α-cristobalite SiO2(101) with 4.9 OCH3 per nm², reaction SiMe3(NMe2) → SiMe3* + NMe2* (opening one of the surface's Si-O bonds; SiMe3(NMe2) = (dimethylamino)trimethylsilane), 1.63 nm² cell, gas at 10 Pa
functional: transition-state theory on optB88-vdW//r2SCAN+rVV10
remark: r2SCAN+rVV10 missed its lab check on sticking probabilities; a higher saddle may lie on the way; a lower, reacted state exists; an unconfirmed saddle; from a constrained structure, not a true saddle; with estimated vibrations
log10 of the rate constant of the reaction from the adsorbed state in s⁻¹ (250 °C): -21.4

a-HfO2 with a surface OH coverage of 6.7 per nm², reaction FC6H4NH2* → FC6H4NH2 at a full inhibitor layer of FC6H4NH2 (bound by FC6H4NH2 + OH* → C6H5NF* + H2O; 3.3 per nm²), 1.19 nm² cell
functional: transition-state theory on rev-vdW-DF2//r2SCAN+rVV10
remark: r2SCAN+rVV10 missed its lab check on layers' densities and losses; one patch of a glass that a learned potential made
Arrhenius activation energy of desorption of the gaseous product (250 °C): 1.00 eV
log10 of the rate constant of desorption of the gaseous product in s⁻¹ (250 °C): 8.4

O-precovered W(110) (θ = 0.5 ML, threefold hollows, 2×1 structure), reaction Hf(NMe2)4 → Hf(NMe2)3* + NMe2* (Hf(NMe2)4 = tetrakis(dimethylamido)hafnium) at a full inhibitor layer of butanethiol (bound by BuSH → C4H9S* + ½ H2; 5.3 per nm²), less one molecule per cell,, 1.70 nm² cell
functional: rev-vdW-DF2//r2SCAN+rVV10
remark: not checked against measurements; from a constrained structure, not a true saddle; the reference layer relaxed to a lower form
transition-state energy (relative to the separated reactants): 2.75 eV
activation barrier (from the adsorbed state): 3.28 eV

bare Ru(0001), H2 adsorbed on a full inhibitor layer of benzaldehyde (bound by benzaldehyde → C7H5O* + ½ H2; 2.5 per nm²), 1.57 nm² cell, gas at 10 Pa
functional: transition-state theory on r2SCAN+rVV10
remark: this method missed its lab check on layers' densities and losses; includes a rearrangement of the surface
log10 of the equilibrium fractional coverage by the intact molecule, ignoring reactions (250 °C): -9.4

clean (100)-oriented TiN surface, reaction [C2H5S]* + Ru(tmm)(CO)3 → [C2H5S]Ru(tmm)(CO)2* + CO (Ru(tmm)(CO)3 = tricarbonyl(trimethylenemethane)ruthenium) at a full inhibitor layer of diethyl sulfide (bound by Et2S → C2H5S* + C2H5*; 2.2 per nm²), less one molecule per cell,, 1.78 nm² cell
functional: r2SCAN+rVV10
remark: not checked against measurements; a spectator ligand has slipped on or left its metal; an unconfirmed saddle; the top may be a constrained point on the way into the layer
transition-state energy (relative to the separated reactants): 0.47 eV
activation barrier (from the adsorbed state): 1.60 eV

clean Cu(111) surface, reaction C4H7O2* + H2O → nPrCOOH + OH* at a full inhibitor layer of butanoic acid (bound by nPrCOOH → C4H7O2* + ½ H2; 6.1 per nm²), 1.48 nm² cell, gas at 10 Pa
functional: transition-state theory on r2SCAN+rVV10
remark: this method missed its lab check on layers' densities and losses; a higher saddle may lie on the way; a lower path may exist; includes a rearrangement of the surface; may be too slow, as its settled product isn't used
Arrhenius activation energy of the reaction from the adsorbed state (250 °C): 1.16 eV
log10 of the prefactor of the reaction from the adsorbed state in s⁻¹ (250 °C): 13.5
log10 of the rate constant of the reaction from the adsorbed state in s⁻¹ (250 °C): 2.4